Computed values

When tetragonal HfZrSi2O8 (space group #82) is calculated with GGA-PBE, the heat of formation is -3.09 eV per atom.